Relaxed structures from a DFT study of Si2H6 adsorbed on Si-terminated MnP-type RhSi(011) (axes b < a < c) precovered with 4.4 CH2CHCH2 per nm²

They can include metastable forms and reference structures, such as a clean host or a free molecule. Learned potentials proposed many of the starting structures, and made any amorphous part.

A slab (C21H41Rh48Si50), relaxed in rev-vdW-DF2 with the first 48 atoms held:
160
Lattice="13.2151 0 0 -5.5688 11.9845 0 0 0 27.5" pbc="T T F"
Si 12.645 1.027 6
Si 5.431 1.414 6
Si 7.949 4.023 6
Si 0.735 4.41 6
Si 3.253 7.019 6
Si 9.255 7.406 6
Si -1.443 10.016 6
Si 4.559 10.403 6
Rh 10.353 0.718 6.726
Rh 1.421 2.201 6.726
Rh 5.657 3.714 6.726
Rh 9.94 5.197 6.726
Rh 0.961 6.71 6.726
Rh 5.244 8.194 6.726
Rh -3.735 9.707 6.726
Rh 0.548 11.19 6.726
Rh 3.475 0.243 6.992
Rh 7.711 1.756 6.992
Rh -1.221 3.239 6.992
Rh 3.015 4.752 6.992
Rh 7.298 6.235 6.992
Rh -1.681 7.748 6.992
Rh 2.602 9.231 6.992
Rh 6.838 10.744 6.992
Si 3.701 2.543 7.718
Si 9.702 2.93 7.718
Si -0.995 5.539 7.718
Si 5.006 5.926 7.718
Si 7.524 8.535 7.718
Si 0.31 8.922 7.718
Si 2.828 11.531 7.718
Si -4.386 11.918 7.718
Si 0.161 2.173 8.795
Si 6.162 2.559 8.795
Si 8.68 5.169 8.795
Si 1.466 5.556 8.795
Si 3.984 8.165 8.795
Si -3.23 8.552 8.795
Si -0.712 11.161 8.795
Si 5.289 11.548 8.795
Rh 6.848 0.35 9.521
Rh 11.084 1.863 9.521
Rh 2.152 3.346 9.521
Rh 6.388 4.859 9.521
Rh -2.544 6.343 9.521
Rh 1.692 7.856 9.521
Rh 5.975 9.339 9.521
Rh -3.004 10.852 9.521
Rh 4.248 1.409 9.738
Rh -0.446 4.415 9.747
Rh 3.742 5.937 9.695
Rh -0.955 8.919 9.728
Rh 3.364 10.382 9.707
Rh 7.562 11.928 9.705
Rh 8.454 2.958 9.757
Rh 8.046 7.376 9.75
Si 4.409 3.73 10.437
Si 9.107 0.729 10.467
Si 1.93 1.088 10.473
Si 10.487 4.074 10.498
Si 5.766 7.068 10.495
Si 8.237 9.717 10.459
Si 1.076 10.061 10.463
Si -0.26 6.704 10.552
Si 9.495 6.397 11.649
Si 5.654 0.374 11.721
Si 11.623 0.834 11.71
Si 0.921 3.421 11.719
Si 6.908 3.771 11.685
Si 2.226 6.793 11.678
Si 4.775 9.402 11.685
Si -2.466 9.777 11.725
Rh 2.999 4.545 12.129
Rh 3.29 0.143 12.158
Rh 7.697 1.541 12.21
Rh -1.417 3.18 12.24
Rh 2.44 9.152 12.178
Rh 6.842 10.593 12.165
Rh -1.679 7.565 12.252
Rh 0.674 1.14 12.441
Rh 4.96 2.529 12.41
Rh 7.182 6.107 12.387
Rh 4.51 7.114 12.42
Rh 8.787 8.577 12.4
Rh -0.204 10.112 12.406
Rh 4.113 11.573 12.392
Rh 9.118 4.103 12.485
Rh 0.318 5.571 12.628
Si 2.688 2.293 13.22
Si 5.136 4.911 13.219
Si 6.469 8.385 13.247
Si 9.91 1.891 13.301
Si -1.989 5.329 13.263
Si 0.537 8.008 13.276
Si -4.19 10.909 13.27
Si 1.838 11.268 13.293
C 8.021 6.102 14.436
C 8.947 4.983 14.524
H 2.353 5.879 14.539
H 8.519 7.064 14.623
C 4.785 2.819 14.698
H 5.517 2.007 14.772
H 0.863 3.916 14.824
C 1.294 6.035 14.774
H 8.498 4.043 14.886
C 0.472 4.93 14.907
H 12.092 0.423 14.957
C 3.378 2.445 15.027
C 5.269 4.182 15.011
C 10.355 5.266 14.975
H 7.107 6.006 15.033
C 0.88 7.439 15.086
H 3.953 8.54 15.099
C 6.142 8.72 15.126
C 10.25 1.602 15.19
H 6.123 9.825 15.175
H -1.788 10.368 15.21
C -3.938 10.835 15.186
C 1.765 11.141 15.223
H 6.322 4.183 15.332
H -0.472 5.03 15.441
H 9.62 0.74 15.461
C 11.676 1.291 15.489
H 3.326 1.451 15.5
H 10.768 4.409 15.527
H 1.15 10.26 15.469
H 2.811 10.883 15.486
H -3.821 11.89 15.492
H 2.859 3.193 15.645
H -2.766 6.184 15.578
H 1.665 8.019 15.589
C 4.85 8.161 15.61
C -2.758 10.029 15.599
H 8.352 10.452 15.647
H 4.652 4.737 15.732
H -0.052 7.474 15.671
H 6.991 8.373 15.738
H 7.439 1.27 15.847
H 9.899 2.465 15.782
C 6.877 0.339 16
C -0.746 1.969 16.328
C -2.804 8.932 16.367
H 0.293 1.675 16.492
C 4.706 7.258 16.589
H -1.898 8.382 16.628
H -3.745 8.561 16.782
H 4.605 10.906 16.816
C 5.846 0.342 16.854
H -1.109 2.834 16.892
H 3.722 6.892 16.888
H -0.309 11.424 17.047
H 5.568 6.864 17.136
H 5.554 1.246 17.393
H 8.019 11.166 18.166
Si 4.828 10.972 18.288
H 7.243 8.88 18.357
H 10.177 0.394 18.741
Si 7.006 10.283 18.816
H 3.827 10.088 18.96
H 7.216 10.328 20.295

A slab (C21H41Rh48Si50), relaxed in rev-vdW-DF2 with the first 48 atoms held:
160
Lattice="13.2151 0 0 -5.5688 11.9845 0 0 0 27.5" pbc="T T F"
Si 12.645 1.027 6
Si 5.431 1.414 6
Si 7.949 4.023 6
Si 0.735 4.41 6
Si 3.253 7.019 6
Si 9.255 7.406 6
Si -1.443 10.016 6
Si 4.559 10.403 6
Rh 10.353 0.718 6.726
Rh 1.421 2.201 6.726
Rh 5.657 3.714 6.726
Rh 9.94 5.197 6.726
Rh 0.961 6.71 6.726
Rh 5.244 8.194 6.726
Rh -3.735 9.707 6.726
Rh 0.548 11.19 6.726
Rh 3.475 0.243 6.992
Rh 7.711 1.756 6.992
Rh -1.221 3.239 6.992
Rh 3.015 4.752 6.992
Rh 7.298 6.235 6.992
Rh -1.681 7.748 6.992
Rh 2.602 9.231 6.992
Rh 6.838 10.744 6.992
Si 3.701 2.543 7.718
Si 9.702 2.93 7.718
Si -0.995 5.539 7.718
Si 5.006 5.926 7.718
Si 7.524 8.535 7.718
Si 0.31 8.922 7.718
Si 2.828 11.531 7.718
Si -4.386 11.918 7.718
Si 0.161 2.173 8.795
Si 6.162 2.559 8.795
Si 8.68 5.169 8.795
Si 1.466 5.556 8.795
Si 3.984 8.165 8.795
Si -3.23 8.552 8.795
Si -0.712 11.161 8.795
Si 5.289 11.548 8.795
Rh 6.848 0.35 9.521
Rh 11.084 1.863 9.521
Rh 2.152 3.346 9.521
Rh 6.388 4.859 9.521
Rh -2.544 6.343 9.521
Rh 1.692 7.856 9.521
Rh 5.975 9.339 9.521
Rh -3.004 10.852 9.521
Rh 4.247 1.408 9.739
Rh -0.446 4.415 9.746
Rh 3.742 5.937 9.694
Rh 8.046 7.376 9.75
Rh -0.956 8.918 9.727
Rh 3.364 10.382 9.707
Rh 7.562 11.927 9.706
Rh 8.454 2.957 9.757
Si 4.409 3.73 10.437
Si 9.107 0.729 10.466
Si 1.929 1.088 10.475
Si 10.487 4.073 10.497
Si 5.766 7.068 10.494
Si 8.237 9.716 10.459
Si 1.076 10.061 10.462
Si -0.26 6.704 10.551
Si 9.493 6.395 11.648
Si 5.652 0.372 11.721
Si 11.622 0.831 11.711
Si 0.919 3.419 11.718
Si 6.905 3.768 11.685
Si 2.225 6.791 11.679
Si 4.774 9.4 11.685
Si -2.467 9.775 11.725
Rh 2.998 4.544 12.129
Rh 3.289 0.141 12.16
Rh 7.694 1.538 12.208
Rh -1.419 3.177 12.238
Rh 2.438 9.15 12.177
Rh 6.84 10.591 12.165
Rh -1.681 7.563 12.25
Rh 0.673 1.137 12.443
Rh 4.959 2.528 12.41
Rh 7.18 6.105 12.385
Rh 4.508 7.112 12.419
Rh 8.786 8.574 12.399
Rh -0.206 10.11 12.405
Rh 4.111 11.571 12.39
Rh 9.116 4.1 12.482
Rh 0.316 5.568 12.628
Si 2.687 2.292 13.22
Si 5.134 4.909 13.22
Si 6.468 8.382 13.247
Si 9.905 1.889 13.3
Si -1.992 5.326 13.261
Si 0.534 8.005 13.276
Si -4.191 10.905 13.272
Si 1.836 11.266 13.292
C 8.018 6.097 14.435
C 8.942 4.976 14.522
H 2.345 5.873 14.54
H 8.517 7.059 14.623
C 4.783 2.817 14.698
H 5.513 2.004 14.772
H 0.856 3.91 14.823
C 1.285 6.03 14.774
H 8.493 4.037 14.882
C 0.464 4.924 14.906
H 12.038 0.358 14.957
C 3.375 2.447 15.027
C 5.269 4.18 15.011
C 10.35 5.259 14.972
H 7.104 6.001 15.031
C 0.872 7.433 15.085
H 3.949 8.542 15.088
C 6.138 8.712 15.127
C 10.239 1.6 15.19
H 6.124 9.816 15.181
H -1.822 10.194 15.189
C -3.932 10.813 15.186
C 1.764 11.129 15.221
H 6.322 4.178 15.33
H -0.48 5.024 15.439
H 9.581 0.761 15.468
C 11.656 1.246 15.48
H 3.322 1.453 15.501
H 10.764 4.4 15.522
H 1.182 10.223 15.456
H 2.817 10.911 15.488
H -3.738 11.857 15.492
H 2.856 3.196 15.644
H -2.771 6.174 15.577
H 1.657 8.011 15.593
C 4.841 8.158 15.603
C -2.808 9.928 15.593
H 4.654 4.736 15.733
H -0.061 7.47 15.67
H 6.983 8.358 15.74
H 8.336 10.496 15.653
H 9.919 2.478 15.777
H 7.372 1.246 15.891
C 6.824 0.301 16.004
C -0.734 1.912 16.299
C -2.92 8.847 16.376
H 0.297 1.587 16.455
C 4.688 7.254 16.58
H -2.049 8.24 16.634
C 5.764 0.264 16.821
H -3.878 8.545 16.809
H 4.584 10.885 16.82
H -1.061 2.798 16.851
H 3.7 6.891 16.873
H -0.377 11.329 16.974
H 5.545 6.855 17.13
H 5.434 1.149 17.368
H 7.993 11.175 18.181
Si 4.8 10.988 18.291
H 7.208 8.895 18.414
H 10.145 0.421 18.707
Si 6.974 10.308 18.844
H 3.798 10.121 18.98
H 7.177 10.383 20.322

A slab (C21H41Rh48Si50), relaxed in rev-vdW-DF2 with the first 48 atoms held:
160
Lattice="13.2151 0 0 -5.5688 11.9845 0 0 0 27.5" pbc="T T F"
Si 12.645 1.027 6
Si 5.431 1.414 6
Si 7.949 4.023 6
Si 0.735 4.41 6
Si 3.253 7.019 6
Si 9.255 7.406 6
Si -1.443 10.016 6
Si 4.559 10.403 6
Rh 10.353 0.718 6.726
Rh 1.421 2.201 6.726
Rh 5.657 3.714 6.726
Rh 9.94 5.197 6.726
Rh 0.961 6.71 6.726
Rh 5.244 8.194 6.726
Rh -3.735 9.707 6.726
Rh 0.548 11.19 6.726
Rh 3.475 0.243 6.992
Rh 7.711 1.756 6.992
Rh -1.221 3.239 6.992
Rh 3.015 4.752 6.992
Rh 7.298 6.235 6.992
Rh -1.681 7.748 6.992
Rh 2.602 9.231 6.992
Rh 6.838 10.744 6.992
Si 3.701 2.543 7.718
Si 9.702 2.93 7.718
Si -0.995 5.539 7.718
Si 5.006 5.926 7.718
Si 7.524 8.535 7.718
Si 0.31 8.922 7.718
Si 2.828 11.531 7.718
Si -4.386 11.918 7.718
Si 0.161 2.173 8.795
Si 6.162 2.559 8.795
Si 8.68 5.169 8.795
Si 1.466 5.556 8.795
Si 3.984 8.165 8.795
Si -3.23 8.552 8.795
Si -0.712 11.161 8.795
Si 5.289 11.548 8.795
Rh 6.848 0.35 9.521
Rh 11.084 1.863 9.521
Rh 2.152 3.346 9.521
Rh 6.388 4.859 9.521
Rh -2.544 6.343 9.521
Rh 1.692 7.856 9.521
Rh 5.975 9.339 9.521
Rh -3.004 10.852 9.521
Rh 4.247 1.408 9.739
Rh -0.446 4.415 9.746
Rh 3.741 5.937 9.694
Rh -0.955 8.919 9.727
Rh 3.364 10.381 9.707
Rh 7.562 11.927 9.706
Rh 8.454 2.958 9.756
Rh 8.046 7.376 9.751
Si 4.409 3.73 10.438
Si 9.107 0.729 10.464
Si 1.929 1.088 10.474
Si 10.487 4.074 10.497
Si 5.766 7.068 10.495
Si 8.237 9.716 10.461
Si 1.076 10.061 10.462
Si -0.261 6.704 10.551
Si 9.493 6.396 11.648
Si 5.652 0.373 11.721
Si 11.623 0.831 11.709
Si 0.919 3.42 11.718
Si 6.906 3.769 11.685
Si 2.224 6.791 11.679
Si 4.774 9.398 11.684
Si -2.468 9.776 11.727
Rh 2.998 4.544 12.129
Rh 3.288 0.141 12.161
Rh 7.695 1.539 12.206
Rh -1.419 3.178 12.238
Rh 2.438 9.149 12.176
Rh 6.84 10.591 12.166
Rh -1.682 7.564 12.25
Rh 0.673 1.138 12.442
Rh 4.959 2.527 12.41
Rh 7.18 6.105 12.386
Rh 4.508 7.111 12.419
Rh 8.785 8.576 12.402
Rh -0.206 10.111 12.406
Rh 4.112 11.571 12.387
Rh 9.116 4.101 12.483
Rh 0.316 5.569 12.628
Si 2.687 2.293 13.221
Si 5.135 4.908 13.22
Si 6.467 8.383 13.249
Si 9.907 1.888 13.296
Si -1.993 5.327 13.263
Si 0.533 8.007 13.276
Si -4.194 10.907 13.277
Si 1.838 11.265 13.287
C 8.017 6.097 14.437
C 8.942 4.977 14.523
H 2.344 5.88 14.542
H 8.515 7.059 14.626
C 4.783 2.815 14.698
H 5.511 2 14.77
H 0.859 3.913 14.823
C 1.284 6.034 14.775
H 8.493 4.037 14.883
C 0.465 4.926 14.906
H 12.079 0.412 14.967
C 3.374 2.448 15.028
C 5.273 4.176 15.011
C 10.35 5.26 14.973
H 7.103 5.999 15.032
C 0.866 7.436 15.087
H 3.932 8.535 15.056
C 6.12 8.709 15.126
C 10.243 1.601 15.185
H 6.106 9.813 15.187
H -1.834 10.203 15.202
C -3.943 10.83 15.194
C 1.788 11.138 15.218
H 6.327 4.172 15.327
H -0.48 5.024 15.439
H 9.608 0.742 15.457
C 11.667 1.287 15.488
H 3.32 1.456 15.504
H 10.763 4.401 15.523
H 1.22 10.229 15.47
H 2.848 10.932 15.469
H -3.747 11.876 15.489
H 2.857 3.2 15.643
H -2.772 6.175 15.579
H 1.649 8.015 15.598
C 4.818 8.152 15.584
C -2.821 9.946 15.61
H 4.661 4.732 15.736
H -0.069 7.471 15.668
H 6.958 8.354 15.749
H 8.324 10.519 15.663
H 9.893 2.467 15.772
H 7.381 1.265 15.853
C 6.848 0.315 15.991
C -0.753 1.971 16.32
C -2.935 8.873 16.404
H 0.285 1.673 16.488
C 4.652 7.25 16.56
H -2.068 8.265 16.668
C 5.803 0.278 16.829
H 3.66 6.887 16.84
H -3.895 8.581 16.84
H -1.111 2.843 16.874
H 4.899 10.905 16.989
H -0.324 11.339 17.007
H 5.502 6.854 17.124
H 5.472 1.168 17.367
H 8.806 1.949 18.093
H 2.898 10.177 18.161
Si 4.208 10.877 18.312
Si 9.461 1.075 19.113
H 5.056 10.105 19.27
H 10.772 1.69 19.482
H 8.594 1.054 20.33

A slab (C21H41Rh48Si50), relaxed in rev-vdW-DF2 with the first 48 atoms held:
160
Lattice="13.2151 0 0 -5.5688 11.9845 0 0 0 27.5" pbc="T T F"
Si 12.645 1.027 6
Si 5.431 1.414 6
Si 7.949 4.023 6
Si 0.735 4.41 6
Si 3.253 7.019 6
Si 9.255 7.406 6
Si -1.443 10.016 6
Si 4.559 10.403 6
Rh 10.353 0.718 6.726
Rh 1.421 2.201 6.726
Rh 5.657 3.714 6.726
Rh 9.94 5.197 6.726
Rh 0.961 6.71 6.726
Rh 5.244 8.194 6.726
Rh -3.735 9.707 6.726
Rh 0.548 11.19 6.726
Rh 3.475 0.243 6.992
Rh 7.711 1.756 6.992
Rh -1.221 3.239 6.992
Rh 3.015 4.752 6.992
Rh 7.298 6.235 6.992
Rh -1.681 7.748 6.992
Rh 2.602 9.231 6.992
Rh 6.838 10.744 6.992
Si 3.701 2.543 7.718
Si 9.702 2.93 7.718
Si -0.995 5.539 7.718
Si 5.006 5.926 7.718
Si 7.524 8.535 7.718
Si 0.31 8.922 7.718
Si 2.828 11.531 7.718
Si -4.386 11.918 7.718
Si 0.161 2.173 8.795
Si 6.162 2.559 8.795
Si 8.68 5.169 8.795
Si 1.466 5.556 8.795
Si 3.984 8.165 8.795
Si -3.23 8.552 8.795
Si -0.712 11.161 8.795
Si 5.289 11.548 8.795
Rh 6.848 0.35 9.521
Rh 11.084 1.863 9.521
Rh 2.152 3.346 9.521
Rh 6.388 4.859 9.521
Rh -2.544 6.343 9.521
Rh 1.692 7.856 9.521
Rh 5.975 9.339 9.521
Rh -3.004 10.852 9.521
Rh 4.247 1.408 9.739
Rh -0.446 4.415 9.746
Rh 3.741 5.937 9.694
Rh -0.955 8.919 9.727
Rh 3.364 10.381 9.707
Rh 7.562 11.927 9.706
Rh 8.454 2.958 9.756
Rh 8.046 7.376 9.75
Si 4.409 3.73 10.437
Si 9.107 0.729 10.464
Si 1.93 1.087 10.474
Si 10.487 4.074 10.497
Si 5.766 7.068 10.495
Si 8.237 9.716 10.461
Si 1.076 10.061 10.462
Si -0.26 6.704 10.551
Si 9.493 6.396 11.648
Si 5.652 0.372 11.721
Si 11.623 0.831 11.709
Si 0.92 3.419 11.718
Si 6.906 3.769 11.685
Si 2.224 6.791 11.678
Si 4.775 9.398 11.684
Si -2.468 9.776 11.727
Rh 2.998 4.543 12.129
Rh 3.288 0.141 12.161
Rh 7.695 1.538 12.207
Rh -1.419 3.177 12.238
Rh 2.438 9.149 12.176
Rh 6.841 10.591 12.166
Rh -1.681 7.563 12.25
Rh 0.673 1.137 12.443
Rh 4.959 2.527 12.409
Rh 7.18 6.105 12.386
Rh 4.508 7.11 12.419
Rh 8.786 8.575 12.401
Rh -0.205 10.11 12.406
Rh 4.112 11.57 12.387
Rh 9.116 4.101 12.482
Rh 0.316 5.569 12.628
Si 2.687 2.293 13.221
Si 5.135 4.908 13.22
Si 6.467 8.383 13.249
Si 9.906 1.888 13.296
Si -1.992 5.326 13.263
Si 0.533 8.006 13.276
Si -4.194 10.906 13.277
Si 1.838 11.265 13.288
C 8.017 6.096 14.437
C 8.943 4.977 14.523
H 2.345 5.877 14.54
H 8.515 7.058 14.626
C 4.782 2.815 14.698
H 5.509 1.999 14.77
H 0.857 3.912 14.822
C 1.285 6.032 14.774
H 8.494 4.036 14.883
C 0.465 4.925 14.906
H 12.074 0.404 14.962
C 3.373 2.45 15.028
C 5.275 4.175 15.011
C 10.35 5.26 14.973
H 7.103 5.998 15.032
C 0.869 7.435 15.086
H 3.934 8.54 15.057
C 6.122 8.708 15.127
C 10.245 1.601 15.185
H 6.111 9.812 15.187
H -1.829 10.203 15.195
C -3.939 10.827 15.194
C 1.789 11.138 15.218
H 6.329 4.169 15.324
H -0.479 5.024 15.438
H 9.606 0.746 15.458
C 11.668 1.282 15.483
H 3.318 1.458 15.506
H 10.764 4.402 15.524
H 1.223 10.227 15.47
H 2.85 10.934 15.47
H -3.744 11.874 15.489
H 2.857 3.203 15.641
H -2.772 6.176 15.578
H 1.653 8.013 15.596
C 4.818 8.155 15.585
C -2.814 9.945 15.607
H 4.665 4.732 15.738
H -0.066 7.469 15.669
H 6.959 8.351 15.75
H -4.885 10.515 15.665
H 9.899 2.47 15.772
H 7.379 1.263 15.857
C 6.845 0.313 15.992
C -0.746 1.962 16.313
C -2.924 8.873 16.402
H 0.29 1.659 16.477
C 4.65 7.254 16.561
H -2.055 8.267 16.664
C 5.797 0.274 16.825
H 3.658 6.893 16.842
H -3.882 8.58 16.841
H -1.098 2.836 16.868
H 4.899 10.912 16.974
H -0.33 11.335 17
H 5.499 6.856 17.126
H 5.464 1.164 17.363
H 8.803 1.949 18.102
H 2.918 10.182 18.178
Si 4.229 10.885 18.307
Si 9.489 1.084 19.108
H 5.095 10.117 19.252
H 10.804 1.71 19.443
H 8.654 1.06 20.347

A slab (C21H41Rh48Si50), relaxed in rev-vdW-DF2 with the first 48 atoms held:
160
Lattice="13.2151 0 0 -5.5688 11.9845 0 0 0 27.5" pbc="T T F"
Si 12.645 1.027 6
Si 5.431 1.414 6
Si 7.949 4.023 6
Si 0.735 4.41 6
Si 3.253 7.019 6
Si 9.255 7.406 6
Si -1.443 10.016 6
Si 4.559 10.403 6
Rh 10.353 0.718 6.726
Rh 1.421 2.201 6.726
Rh 5.657 3.714 6.726
Rh 9.94 5.197 6.726
Rh 0.961 6.71 6.726
Rh 5.244 8.194 6.726
Rh -3.735 9.707 6.726
Rh 0.548 11.19 6.726
Rh 3.475 0.243 6.992
Rh 7.711 1.756 6.992
Rh -1.221 3.239 6.992
Rh 3.015 4.752 6.992
Rh 7.298 6.235 6.992
Rh -1.681 7.748 6.992
Rh 2.602 9.231 6.992
Rh 6.838 10.744 6.992
Si 3.701 2.543 7.718
Si 9.702 2.93 7.718
Si -0.995 5.539 7.718
Si 5.006 5.926 7.718
Si 7.524 8.535 7.718
Si 0.31 8.922 7.718
Si 2.828 11.531 7.718
Si -4.386 11.918 7.718
Si 0.161 2.173 8.795
Si 6.162 2.559 8.795
Si 8.68 5.169 8.795
Si 1.466 5.556 8.795
Si 3.984 8.165 8.795
Si -3.23 8.552 8.795
Si -0.712 11.161 8.795
Si 5.289 11.548 8.795
Rh 6.848 0.35 9.521
Rh 11.084 1.863 9.521
Rh 2.152 3.346 9.521
Rh 6.388 4.859 9.521
Rh -2.544 6.343 9.521
Rh 1.692 7.856 9.521
Rh 5.975 9.339 9.521
Rh -3.004 10.852 9.521
Rh 4.247 1.408 9.739
Rh -0.446 4.415 9.747
Rh 3.741 5.937 9.694
Rh 8.046 7.376 9.75
Rh -0.955 8.919 9.728
Rh 3.364 10.381 9.707
Rh 7.562 11.928 9.705
Rh 8.454 2.958 9.757
Si 4.409 3.73 10.438
Si 9.106 0.73 10.465
Si 1.93 1.088 10.474
Si 10.487 4.073 10.5
Si -0.261 6.705 10.55
Si 5.766 7.067 10.493
Si 8.238 9.716 10.458
Si 1.075 10.062 10.464
Si 9.493 6.394 11.649
Si 5.654 0.373 11.724
Si 11.621 0.833 11.708
Si 0.919 3.42 11.718
Si 6.907 3.768 11.686
Si 2.224 6.792 11.678
Si 4.774 9.399 11.682
Si -2.466 9.776 11.726
Rh 2.997 4.544 12.128
Rh 3.289 0.142 12.162
Rh 7.696 1.538 12.211
Rh -1.419 3.178 12.242
Rh -1.682 7.564 12.249
Rh 2.438 9.15 12.177
Rh 6.84 10.591 12.161
Rh 0.673 1.138 12.441
Rh 4.959 2.529 12.411
Rh 7.18 6.104 12.386
Rh 4.507 7.11 12.417
Rh 8.786 8.574 12.398
Rh -0.204 10.113 12.409
Rh 4.113 11.57 12.388
Rh 9.117 4.099 12.487
Rh 0.316 5.57 12.626
Si 2.686 2.293 13.221
Si 5.134 4.909 13.219
Si 6.467 8.383 13.242
Si 9.906 1.884 13.305
Si -1.992 5.328 13.264
Si 0.532 8.008 13.275
Si -4.194 10.905 13.27
Si 1.843 11.264 13.297
C 8.017 6.099 14.437
C 8.943 4.979 14.525
H 2.349 5.887 14.538
H 8.515 7.062 14.624
C 4.779 2.82 14.701
H 5.51 2.007 14.772
H 0.865 3.92 14.817
C 1.289 6.04 14.773
H 12.141 0.459 14.914
H 8.494 4.04 14.887
C 0.47 4.931 14.902
C 3.372 2.447 15.029
C 5.265 4.182 15.013
C 10.351 5.263 14.975
H 7.103 6.002 15.032
C 0.87 7.44 15.086
H 3.937 8.571 15.07
C 6.127 8.72 15.116
C 10.273 1.582 15.193
H 6.124 9.825 15.169
H -1.834 10.231 15.209
C -3.951 10.826 15.187
C 1.798 11.137 15.231
H 6.317 4.182 15.333
C 11.716 1.32 15.449
H -0.474 5.028 15.435
H 9.674 0.698 15.469
H 3.319 1.454 15.503
H 10.765 4.406 15.526
H 1.227 10.227 15.477
H 2.855 10.935 15.494
H -3.775 11.874 15.487
H 2.852 3.196 15.646
H -2.771 6.18 15.579
H 1.653 8.021 15.593
C 4.823 8.178 15.587
C -2.82 9.96 15.612
H 8.317 10.499 15.647
H 4.648 4.74 15.732
H -0.064 7.474 15.668
H 6.965 8.362 15.735
H 9.908 2.432 15.794
H 7.388 1.259 15.881
C 6.844 0.313 15.999
C -0.696 2.037 16.246
H 0.359 1.782 16.365
C -2.923 8.89 16.412
C 4.66 7.274 16.561
H -2.048 8.296 16.683
C 5.774 0.278 16.803
H -1.063 2.895 16.816
H -3.881 8.584 16.842
H 3.669 6.918 16.851
H -0.364 11.343 16.961
H 5.513 6.867 17.113
H 5.433 1.167 17.338
H 5.73 10.941 17.43
H 1.59 0.108 18.032
H 7.104 9.124 18.272
Si 6.526 10.464 18.599
Si -4.963 11.957 19.146
H 0.054 1.323 19.465
H 5.614 10.305 19.771
H -4.238 11.45 20.35

A slab (C21H41Rh48Si50), relaxed in rev-vdW-DF2 with the first 48 atoms held:
160
Lattice="13.2151 0 0 -5.5688 11.9845 0 0 0 27.5" pbc="T T F"
Si 12.645 1.027 6
Si 5.431 1.414 6
Si 7.949 4.023 6
Si 0.735 4.41 6
Si 3.253 7.019 6
Si 9.255 7.406 6
Si -1.443 10.016 6
Si 4.559 10.403 6
Rh 10.353 0.718 6.726
Rh 1.421 2.201 6.726
Rh 5.657 3.714 6.726
Rh 9.94 5.197 6.726
Rh 0.961 6.71 6.726
Rh 5.244 8.194 6.726
Rh -3.735 9.707 6.726
Rh 0.548 11.19 6.726
Rh 3.475 0.243 6.992
Rh 7.711 1.756 6.992
Rh -1.221 3.239 6.992
Rh 3.015 4.752 6.992
Rh 7.298 6.235 6.992
Rh -1.681 7.748 6.992
Rh 2.602 9.231 6.992
Rh 6.838 10.744 6.992
Si 3.701 2.543 7.718
Si 9.702 2.93 7.718
Si -0.995 5.539 7.718
Si 5.006 5.926 7.718
Si 7.524 8.535 7.718
Si 0.31 8.922 7.718
Si 2.828 11.531 7.718
Si -4.386 11.918 7.718
Si 0.161 2.173 8.795
Si 6.162 2.559 8.795
Si 8.68 5.169 8.795
Si 1.466 5.556 8.795
Si 3.984 8.165 8.795
Si -3.23 8.552 8.795
Si -0.712 11.161 8.795
Si 5.289 11.548 8.795
Rh 6.848 0.35 9.521
Rh 11.084 1.863 9.521
Rh 2.152 3.346 9.521
Rh 6.388 4.859 9.521
Rh -2.544 6.343 9.521
Rh 1.692 7.856 9.521
Rh 5.975 9.339 9.521
Rh -3.004 10.852 9.521
Rh 4.225 1.387 9.707
Rh -0.464 4.386 9.712
Rh 3.739 5.933 9.714
Rh 8.048 7.389 9.711
Rh 8.462 2.971 9.755
Rh -0.95 8.918 9.758
Rh 7.584 11.909 9.753
Rh 3.37 10.403 9.902
Si 9.108 0.745 10.443
Si 1.918 1.097 10.515
Si 4.402 3.719 10.46
Si 10.471 4.101 10.455
Si -0.282 6.713 10.456
Si 5.76 7.064 10.471
Si 8.248 9.695 10.509
Si 1.089 10.025 10.556
Si 11.689 0.722 11.582
Si 9.43 6.406 11.608
Si 5.609 0.373 11.671
Si 0.998 3.325 11.689
Si 6.91 3.786 11.699
Si 2.266 6.841 11.682
Si 4.771 9.336 11.673
Si -2.454 9.809 11.668
Rh 7.685 1.546 12.14
Rh 3.277 0.191 12.183
Rh -1.367 3.076 12.188
Rh 3.003 4.562 12.191
Rh 7.12 6.139 12.174
Rh -1.805 7.532 12.291
Rh 6.761 10.489 12.287
Rh 4.978 2.562 12.38
Rh 0.313 5.559 12.359
Rh 9.147 4.17 12.496
Rh 4.536 7.088 12.452
Rh 8.811 8.605 12.467
Rh -0.199 10.073 12.46
Rh 2.515 9.14 12.596
Rh 4.134 11.588 12.605
Rh 0.627 1.056 12.719
Si 9.831 2 13.057
Si -1.873 5.206 13.156
Si 0.423 7.847 13.225
Si 2.754 2.333 13.348
Si 5.184 4.851 13.278
Si 6.55 8.213 13.369
Si -4.035 10.877 13.427
Si 1.707 11.386 13.361
H -0.438 2.283 13.483
H 5.404 10.627 13.455
C -2.564 7.27 14.378
C 9.274 5.086 14.531
H 3.009 7.02 14.539
H -3.554 7.764 14.47
H 8.386 5.727 14.612
H -2.165 10.04 14.636
Si 10.554 0.265 14.719
C 2.408 7.921 14.728
H 6.028 0.806 14.819
H 10.086 1.852 14.766
C -2.637 5.799 14.772
C 3.06 9.151 14.799
H 4.146 9.153 14.782
Si 12.871 0.561 14.9
H 7.019 3.062 15.034
H -1.841 7.827 14.983
C 6.755 0.029 15.123
H 9.165 4.175 15.132
C 5.613 4.759 15.143
C 0.977 7.697 15.05
C -2.998 10.627 15.077
H 0.834 3.787 15.237
C 2.654 2.528 15.259
H 6.317 5.597 15.259
C 6.62 8.641 15.282
H 7.623 9.097 15.335
H -2.59 11.631 15.286
H 5.926 9.487 15.421
H 2.592 9.959 15.362
H 0.781 6.708 15.481
H 7.617 0.56 15.563
H 2.218 1.585 15.633
H 3.679 2.594 15.66
C 6.245 3.514 15.667
C 1.816 3.678 15.717
H 4.719 5.041 15.726
H -2.168 5.57 15.742
H 0.557 8.502 15.671
H 7.663 11.338 15.711
H -0.4 10.66 15.815
H -0.154 1.681 15.89
H 4.196 11.844 15.934
C 0.546 11.119 16.122
H -3.724 8.93 16.299
C -3.446 9.989 16.343
C 6.463 7.665 16.387
H 7.275 6.936 16.51
C 2.159 4.541 16.68
C 5.95 2.941 16.841
H 1.487 5.338 17.002
H 6.453 2.035 17.182
H 3.113 4.467 17.207
H 4.622 8.351 17.202
C 5.447 7.636 17.26
C 1.011 10.868 17.353
H 5.19 3.359 17.507
C -3.486 10.603 17.532
H -3.205 11.654 17.64
H 1.945 11.309 17.712
H 0.473 10.216 18.042
H 5.408 6.897 18.061
H -3.811 10.08 18.432
